Relaxed structures from a DFT study of Sb on As's site at the As core of the 30° Shockley partial in GaAs (F-43m)

They can include metastable forms and reference structures, such as a clean host or a free molecule. Learned potentials proposed many of the starting structures, and made any amorphous part.

The defect in the dipole's cell (As287Ga288Sb, charge -2), relaxed in r2SCAN:
576
Lattice="21.4436 -19.6645 0.9696 20.3312 19.6645 -0.8532 0 0 16.0337" pbc="T T T"
As 12.495 9.407 -0.37
Ga 28.73 10.253 -0.275
As 17.192 6.128 -0.192
As 24.154 6.129 -0.154
Ga 19.511 6.941 -0.156
Ga 26.46 6.95 -0.203
As 19.492 9.396 -0.166
As 26.433 9.401 -0.202
Ga 14.829 10.214 -0.24
Ga 21.809 10.215 -0.156
As 14.856 12.676 -0.209
Ga 24.217 3.676 -0.102
As 21.819 12.67 -0.117
Ga 17.189 13.487 -0.132
Ga 24.133 13.497 -0.138
As 24.174 15.951 -0.06
As 17.252 15.942 -0.045
Ga 19.585 16.776 -0.016
As 12.868 -0.436 0.067
Ga 15.135 0.388 0.061
Ga 26.861 -2.856 0.231
Ga 12.942 -2.88 0.295
As 31.643 -3.584 0.391
Ga 10.718 -6.19 0.517
Ga 31.624 -6.066 0.488
As 10.683 -3.773 0.525
As 8.399 -6.98 0.616
Ga 6.155 -2.868 0.742
Ga 33.999 -2.807 0.86
As 6.254 -0.401 0.855
Ga 3.99 0.422 0.972
As 41.208 -0.424 1.098
Ga 38.925 0.412 1.16
As 4.223 2.882 1.204
As 34.158 -0.365 1.281
Ga 6.575 3.706 1.252
As 6.634 6.164 1.353
Ga 34.488 3.747 1.507
As 34.528 6.187 1.537
Ga 8.985 6.931 1.534
As 11.399 2.802 1.638
Ga 11.328 10.254 1.608
As 32.188 2.997 1.675
As 13.684 6.119 1.71
Ga 29.909 7.004 1.675
As 29.895 9.44 1.7
Ga 13.716 3.652 1.778
Ga 27.678 3.683 1.849
As 27.623 6.139 1.792
Ga 16.008 6.939 1.796
As 16 9.399 1.778
As 22.963 9.391 1.845
Ga 18.325 10.213 1.835
Ga 25.272 10.209 1.812
As 18.434 2.854 1.896
As 25.382 2.858 1.906
Ga 20.74 3.671 1.911
As 20.68 6.124 1.856
Ga 22.991 6.939 1.851
As 18.342 12.669 1.874
As 25.267 12.655 1.851
Ga 20.663 13.491 1.896
As 23.223 -0.418 2.039
As 30.041 -0.406 1.951
Ga 11.623 0.352 2.024
Ga 18.596 0.403 2.039
Ga 25.52 0.405 2.003
As 20.713 15.946 1.981
Ga 23.032 16.784 1.964
As 16.319 -0.423 2.072
As 18.726 -16.789 2.21
Ga 21.041 -15.959 2.176
As 21.046 -3.685 2.182
Ga 16.404 -2.874 2.205
Ga 23.355 -2.869 2.185
As 21.108 -13.503 2.251
Ga 16.5 -12.669 2.313
Ga 23.43 -12.684 2.258
As 16.505 -10.221 2.335
As 23.451 -10.226 2.286
Ga 18.813 -9.405 2.289
Ga 25.776 -9.411 2.326
As 18.792 -6.954 2.27
As 25.768 -6.954 2.3
Ga 14.163 -6.153 2.347
Ga 21.102 -6.137 2.252
As 14.115 -3.708 2.289
As 28.052 -3.677 2.279
Ga 30.372 -2.819 2.316
Ga 28.094 -6.133 2.371
Ga 32.167 0.657 2.376
As 30.449 -10.254 2.471
Ga 11.884 -9.44 2.461
As 11.875 -7.009 2.492
As 32.794 -6.933 2.529
Ga 7.24 -6.185 2.641
Ga 9.57 -2.977 2.589
As 7.258 -3.753 2.71
Ga 35.135 -6.15 2.753
As 35.19 -3.692 2.842
Ga 37.546 -2.891 2.938
Ga 7.341 0.45 2.902
As 2.826 -0.414 2.965
Ga 0.545 0.418 3.022
As 37.783 -0.437 3.148
Ga 35.503 0.365 3.246
As 7.719 2.879 3.271
Sb 9.633 -0.525 3.429
As 35.614 2.854 3.462
Ga 10.131 3.568 3.566
As 10.15 6.065 3.571
Ga 33.382 6.99 3.563
As 12.491 9.4 3.639
Ga 31.083 3.851 3.69
As 31.051 6.264 3.682
Ga 12.481 6.92 3.683
Ga 28.738 10.225 3.73
As 14.937 2.831 3.821
As 28.84 2.864 3.84
As 17.191 6.124 3.815
Ga 26.464 6.949 3.803
As 19.489 9.393 3.842
As 26.433 9.397 3.804
Ga 14.822 10.215 3.77
As 14.846 12.68 3.802
As 21.917 2.853 3.926
Ga 17.244 3.668 3.879
Ga 24.217 3.672 3.904
As 24.158 6.125 3.853
Ga 19.509 6.938 3.853
Ga 21.806 10.212 3.852
As 21.814 12.666 3.89
Ga 17.178 13.487 3.881
Ga 24.127 13.49 3.868
As 24.165 15.945 3.945
Ga 22.063 0.402 4.034
Ga 28.913 0.383 3.976
As 17.232 15.943 3.976
Ga 19.562 16.777 3.998
As 12.922 -0.445 4.098
As 19.775 -0.418 4.051
As 26.629 -0.42 4.051
Ga 15.18 0.381 4.081
As 22.177 -16.783 4.174
Ga 17.576 -15.965 4.232
Ga 24.51 -15.954 4.183
As 17.583 -3.693 4.208
As 24.532 -3.69 4.213
Ga 19.879 -2.869 4.177
Ga 26.848 -2.864 4.247
As 17.64 -13.507 4.3
As 24.583 -13.495 4.265
Ga 19.952 -12.685 4.264
Ga 26.918 -12.682 4.324
As 19.968 -10.228 4.291
As 26.949 -10.218 4.346
Ga 22.284 -9.41 4.287
As 15.334 -6.968 4.338
As 22.268 -6.956 4.266
Ga 17.634 -6.142 4.277
Ga 24.587 -6.143 4.289
Ga 12.97 -2.891 4.307
As 13.053 -10.244 4.44
Ga 15.352 -9.412 4.352
Ga 29.286 -9.407 4.45
As 29.298 -6.931 4.402
As 31.658 -3.582 4.396
Ga 10.736 -6.243 4.539
Ga 31.629 -6.066 4.495
As 8.405 -7.002 4.619
As 10.717 -3.828 4.56
Ga 6.146 -2.878 4.736
Ga 34.038 -2.845 4.853
As 6.196 -0.407 4.896
Ga 32.252 0.652 4.859
Ga 3.943 0.428 5.007
As 41.149 -0.422 5.128
Ga 38.863 0.412 5.202
As 4.212 2.885 5.217
As 34.373 -0.431 5.276
Ga 6.569 3.701 5.273
As 6.631 6.159 5.374
Ga 34.509 3.751 5.486
As 34.537 6.189 5.547
Ga 8.984 6.922 5.54
As 11.373 2.761 5.649
As 32.225 2.976 5.639
Ga 11.326 10.252 5.615
As 13.672 6.095 5.714
Ga 29.904 7.005 5.716
As 29.895 9.436 5.724
Ga 13.708 3.621 5.781
Ga 27.669 3.685 5.828
As 27.617 6.138 5.801
Ga 15.999 6.925 5.801
As 15.993 9.387 5.784
Ga 18.32 10.203 5.843
Ga 25.272 10.203 5.819
As 30.241 -0.349 5.946
As 18.442 2.854 5.902
As 25.375 2.857 5.916
Ga 20.747 3.671 5.919
As 20.682 6.124 5.863
Ga 22.993 6.938 5.857
As 22.962 9.389 5.852
As 18.338 12.659 5.88
As 25.264 12.65 5.856
Ga 20.658 13.483 5.902
Ga 11.602 0.315 6.046
Ga 18.632 0.405 6.05
Ga 25.485 0.404 6.042
As 20.705 15.938 5.983
Ga 23.02 16.776 5.966
As 16.364 -0.43 6.08
As 23.199 -0.422 6.068
As 18.71 -16.788 6.224
Ga 21.027 -15.957 6.19
As 21.044 -3.688 6.198
Ga 16.428 -2.882 6.212
Ga 23.352 -2.871 6.198
As 21.101 -13.5 6.262
Ga 16.506 -12.668 6.32
Ga 23.423 -12.678 6.27
As 16.508 -10.221 6.349
As 23.451 -10.22 6.295
Ga 18.815 -9.406 6.302
Ga 25.777 -9.404 6.339
As 18.793 -6.955 6.286
As 25.775 -6.944 6.31
Ga 21.102 -6.139 6.265
As 14.145 -3.727 6.29
As 28.074 -3.657 6.284
Ga 30.4 -2.782 6.315
Ga 14.18 -6.172 6.355
Ga 28.104 -6.119 6.378
As 30.448 -10.261 6.48
Ga 11.897 -9.484 6.471
As 11.905 -7.065 6.493
As 32.788 -6.934 6.54
Ga 7.239 -6.202 6.637
Ga 9.554 -3.036 6.592
As 7.235 -3.764 6.712
Ga 35.128 -6.15 6.773
As 35.172 -3.69 6.878
Ga 7.327 0.41 6.924
Ga 37.523 -2.879 6.96
As 2.785 -0.422 6.976
Ga 0.524 0.422 7.027
As 9.519 -0.628 7.15
As 37.698 -0.419 7.203
Ga 35.406 0.443 7.336
As 7.748 2.838 7.276
As 35.595 2.901 7.485
Ga 10.151 3.567 7.586
As 10.152 6.061 7.579
Ga 33.381 6.976 7.581
As 12.491 9.398 7.645
Ga 31.084 3.73 7.678
As 31.071 6.179 7.684
Ga 12.483 6.918 7.688
Ga 28.729 10.233 7.737
As 14.941 2.836 7.826
As 28.812 2.886 7.84
As 17.191 6.125 7.821
Ga 26.459 6.943 7.814
As 26.431 9.392 7.812
Ga 14.825 10.208 7.776
As 14.852 12.671 7.808
Ga 28.999 0.442 7.911
As 21.917 2.853 7.938
Ga 17.25 3.669 7.882
Ga 24.218 3.674 7.915
As 24.153 6.126 7.864
Ga 19.51 6.938 7.859
As 19.488 9.392 7.851
Ga 21.805 10.209 7.861
As 21.809 12.663 7.898
Ga 17.183 13.483 7.886
Ga 24.123 13.483 7.873
As 24.147 15.936 7.948
As 12.933 -0.464 8.047
As 26.7 -0.408 8.03
Ga 15.185 0.389 8.046
As 17.243 15.938 7.974
Ga 19.572 16.773 8.006
As 19.758 -0.418 8.084
Ga 22.046 0.401 8.062
As 22.174 -16.781 8.182
Ga 24.506 -15.948 8.193
As 17.579 -3.694 8.23
As 24.541 -3.682 8.222
Ga 19.877 -2.87 8.193
Ga 26.86 -2.856 8.249
Ga 17.575 -15.959 8.25
As 17.638 -13.502 8.314
As 24.58 -13.492 8.274
Ga 19.95 -12.682 8.277
Ga 26.916 -12.684 8.34
As 19.97 -10.226 8.302
Ga 22.286 -9.408 8.298
As 22.273 -6.953 8.277
Ga 17.631 -6.144 8.293
Ga 24.592 -6.137 8.298
Ga 12.99 -2.911 8.29
As 26.948 -10.221 8.357
Ga 15.347 -9.419 8.367
As 15.33 -6.972 8.36
As 29.294 -6.934 8.411
As 31.642 -3.584 8.408
As 13.046 -10.251 8.472
Ga 29.284 -9.41 8.457
Ga 10.742 -6.298 8.504
Ga 31.623 -6.067 8.505
As 10.758 -3.893 8.5
As 8.399 -7 8.621
Ga 6.119 -2.895 8.742
Ga 33.998 -2.807 8.878
As 6.147 -0.424 8.889
Ga 3.905 0.436 8.997
As 41.179 -0.427 9.141
Ga 38.904 0.412 9.191
As 4.217 2.884 9.221
As 34.16 -0.365 9.3
Ga 6.591 3.67 9.282
As 6.636 6.137 9.379
Ga 34.489 3.744 9.532
Ga 8.985 6.921 9.549
As 34.53 6.184 9.57
Ga 11.327 10.249 9.623
As 9.555 -0.632 9.747
As 11.419 2.792 9.662
As 32.188 2.997 9.695
As 13.685 6.12 9.721
Ga 29.91 7.004 9.694
As 29.895 9.441 9.72
Ga 13.733 3.657 9.788
As 27.623 6.14 9.81
Ga 16.011 6.938 9.811
As 15.999 9.397 9.794
Ga 25.275 10.21 9.826
As 18.432 2.855 9.913
As 25.382 2.859 9.925
Ga 20.741 3.67 9.927
Ga 27.679 3.684 9.867
As 20.68 6.124 9.872
Ga 22.991 6.94 9.868
As 22.964 9.392 9.861
Ga 18.325 10.211 9.852
As 18.341 12.667 9.891
As 25.271 12.658 9.86
Ga 20.663 13.488 9.914
As 30.043 -0.406 9.969
Ga 11.756 0.36 10.005
Ga 25.524 0.407 10.025
As 20.712 15.943 9.997
Ga 23.031 16.777 9.981
As 16.288 -0.42 10.101
As 23.227 -0.417 10.067
Ga 18.578 0.404 10.067
As 18.719 -16.789 10.232
Ga 21.032 -15.956 10.2
As 21.049 -3.686 10.209
Ga 16.41 -2.872 10.226
Ga 23.358 -2.868 10.207
As 21.103 -13.501 10.272
Ga 16.501 -12.67 10.336
Ga 23.424 -12.681 10.282
As 23.449 -10.224 10.306
Ga 18.815 -9.406 10.312
Ga 25.774 -9.408 10.348
As 18.796 -6.955 10.297
As 25.767 -6.951 10.32
Ga 21.105 -6.138 10.275
As 14.122 -3.709 10.31
As 28.052 -3.676 10.296
Ga 30.372 -2.819 10.334
As 16.507 -10.222 10.362
Ga 14.163 -6.157 10.366
Ga 28.094 -6.133 10.388
Ga 9.57 -2.996 10.435
Ga 32.168 0.657 10.395
As 30.448 -10.262 10.486
Ga 11.884 -9.44 10.492
As 11.872 -7.005 10.525
As 32.792 -6.936 10.545
Ga 7.245 -6.188 10.643
As 7.259 -3.75 10.698
Ga 35.134 -6.153 10.771
Ga 7.505 0.391 10.789
As 35.187 -3.694 10.861
Ga 37.544 -2.894 10.959
As 2.816 -0.423 10.999
Ga 0.538 0.419 11.056
As 37.776 -0.441 11.179
Ga 35.499 0.362 11.272
As 7.8 2.82 11.277
As 35.614 2.849 11.485
Ga 10.18 3.584 11.599
As 10.162 6.074 11.585
Ga 33.378 7.003 11.59
Ga 31.083 3.854 11.709
As 31.05 6.269 11.703
Ga 12.491 6.926 11.701
As 12.495 9.405 11.655
Ga 28.741 10.242 11.745
As 14.928 2.851 11.84
As 17.19 6.125 11.832
Ga 26.465 6.957 11.82
As 26.436 9.408 11.821
Ga 14.826 10.218 11.787
As 14.849 12.682 11.819
As 21.915 2.856 11.944
As 28.842 2.866 11.859
Ga 17.246 3.668 11.896
Ga 24.216 3.675 11.922
As 24.16 6.129 11.87
Ga 19.51 6.939 11.869
As 19.492 9.395 11.859
Ga 21.81 10.214 11.869
As 21.823 12.67 11.906
Ga 17.182 13.488 11.899
Ga 24.139 13.495 11.883
Ga 28.916 0.385 11.994
As 17.239 15.943 11.994
As 24.186 15.95 11.953
Ga 19.571 16.775 12.019
As 12.776 -0.435 12.112
As 19.757 -0.416 12.075
As 26.633 -0.419 12.07
Ga 15.074 0.402 12.071
Ga 22.052 0.404 12.055
As 22.181 -16.783 12.192
Ga 24.517 -15.957 12.205
As 17.572 -3.687 12.235
As 24.535 -3.688 12.233
Ga 19.872 -2.867 12.199
Ga 17.574 -15.966 12.254
As 17.641 -13.508 12.321
As 24.585 -13.498 12.284
Ga 19.951 -12.685 12.286
Ga 26.922 -12.69 12.344
As 19.969 -10.229 12.312
Ga 22.284 -9.41 12.307
As 22.271 -6.956 12.287
Ga 17.628 -6.137 12.298
Ga 24.588 -6.14 12.308
Ga 12.937 -2.883 12.297
Ga 26.851 -2.863 12.266
As 26.951 -10.224 12.361
Ga 15.348 -9.403 12.374
As 15.325 -6.958 12.365
As 29.298 -6.934 12.417
As 31.657 -3.584 12.413
As 13.046 -10.225 12.476
Ga 29.286 -9.409 12.464
Ga 10.688 -6.129 12.515
Ga 31.629 -6.068 12.511
As 10.643 -3.671 12.52
As 8.395 -6.98 12.634
Ga 6.176 -2.886 12.751
As 6.381 -0.426 12.841
Ga 34.037 -2.847 12.871
Ga 32.251 0.653 12.878
Ga 4.079 0.413 12.959
As 41.156 -0.425 13.159
Ga 38.869 0.411 13.228
As 4.249 2.873 13.221
As 34.367 -0.434 13.298
Ga 6.61 3.667 13.284
As 6.647 6.137 13.375
Ga 34.508 3.752 13.505
As 34.537 6.191 13.565
Ga 8.99 6.928 13.557
Ga 11.329 10.254 13.632
As 11.392 2.798 13.68
As 32.225 2.977 13.657
As 13.681 6.116 13.736
Ga 29.905 7.02 13.733
As 29.891 9.456 13.742
Ga 13.715 3.648 13.809
Ga 27.67 3.691 13.844
As 27.619 6.147 13.818
Ga 16.007 6.936 13.821
As 16 9.397 13.801
Ga 25.277 10.217 13.838
As 18.432 2.857 13.922
As 25.376 2.86 13.932
Ga 20.742 3.671 13.937
As 20.682 6.125 13.881
Ga 22.993 6.942 13.874
As 22.967 9.395 13.869
Ga 18.327 10.21 13.86
As 18.349 12.666 13.897
As 25.276 12.666 13.876
Ga 20.671 13.49 13.919
As 30.241 -0.349 13.964
As 20.73 15.945 13.999
Ga 23.054 16.784 13.983
As 16.278 -0.415 14.082
As 23.2 -0.42 14.08
Ga 11.534 0.353 14.086
Ga 18.571 0.404 14.054
Ga 25.486 0.407 14.057
As 18.715 -16.789 14.242
Ga 21.033 -15.96 14.208
As 21.042 -3.686 14.215
Ga 16.39 -2.867 14.225
Ga 23.351 -2.87 14.215
As 21.104 -13.503 14.28
Ga 16.505 -12.665 14.338
Ga 23.426 -12.68 14.288
As 23.453 -10.222 14.313
Ga 18.814 -9.404 14.319
As 18.792 -6.953 14.302
As 25.777 -6.944 14.325
Ga 21.101 -6.138 14.282
As 14.097 -3.693 14.309
As 28.076 -3.658 14.301
Ga 30.401 -2.783 14.332
As 16.507 -10.218 14.366
Ga 25.779 -9.403 14.352
Ga 14.152 -6.14 14.368
Ga 28.106 -6.12 14.394
As 30.451 -10.257 14.493
Ga 11.873 -9.405 14.481
As 11.851 -6.962 14.497
As 32.79 -6.933 14.556
Ga 9.538 -2.85 14.604
Ga 7.249 -6.169 14.665
As 7.262 -3.733 14.738
Ga 35.131 -6.149 14.79
As 35.175 -3.69 14.895
Ga 7.5 0.4 14.907
Ga 37.527 -2.88 14.976
As 2.885 -0.415 14.953
Ga 0.596 0.416 15.023
As 37.698 -0.42 15.221
As 9.646 -0.541 15.252
As 7.762 2.85 15.305
Ga 35.407 0.443 15.353
As 35.598 2.9 15.5
Ga 10.149 3.594 15.61
As 10.156 6.083 15.597
Ga 33.374 6.994 15.585
Ga 31.083 3.734 15.693
As 31.07 6.185 15.698
Ga 12.486 6.929 15.712
Ga 28.998 0.444 15.927
As 14.934 2.841 15.851
As 28.812 2.888 15.855
Ga 17.243 3.671 15.905
As 26.7 -0.407 16.044
As 21.915 2.854 15.954
As 19.743 -0.417 16.075
Ga 22.034 0.402 16.065
As 22.193 -16.785 16.192
Ga 24.526 -15.962 16.202
As 17.563 -3.687 16.234
As 24.542 -3.682 16.236
Ga 19.863 -2.868 16.202
Ga 17.577 -15.96 16.266
As 17.64 -13.502 16.328
As 24.591 -13.501 16.284
Ga 19.952 -12.683 16.292
Ga 26.924 -12.686 16.339
As 19.972 -10.227 16.317
Ga 22.287 -9.408 16.313
As 22.274 -6.953 16.291
Ga 17.62 -6.138 16.302
Ga 24.593 -6.137 16.313
As 26.951 -10.221 16.365
Ga 15.341 -9.407 16.377
As 15.317 -6.96 16.363
As 29.295 -6.933 16.427
As 13.035 -10.226 16.464
Ga 29.286 -9.408 16.472
